Calculated properties

Within r²SCAN, La$_2$Pd$_6$As$_3$ in P$\bar{6}$2m, #189 is found to have an electronic DOS at the Fermi energy of 0.33 per eV per atom.
Within r²SCAN, LiAg$_3$Ir$_2$O$_6$ in C2/m, #12 is found to have an electronic DOS at the Fermi energy of 0.24 per eV per atom.
Within r²SCAN+U, Ba$_2$CaFeO$_6$ in Fm$\bar{3}$m, #225 is found to have an electronic DOS at the Fermi energy of 0.44 per eV per atom.
Within r²SCAN+rVV10, Ti$_2$PdBi in P$\bar{3}$m1, #164 is found to have an electronic DOS at the Fermi energy of 0.62 per eV per atom.
Within r²SCAN, Li$_2$YMnSe$_4$ in P2/m, #10 is found to have an electronic DOS at the Fermi energy of 0.23 per eV per atom.
Within r²SCAN, LaMnC in P$\bar{1}$, #2 is found to have an electronic DOS at the Fermi energy of 0.28 per eV per atom.
Within r²SCAN, La2Pd4SnSb3 in P-4m2 is found to have an electronic DOS at the Fermi energy of 0.45 per eV per atom.
V$_6$RhAl in Pm$\bar{3}$, #200 was studied in r²SCAN, where its electronic DOS at the Fermi energy equals 0.92 per eV per atom.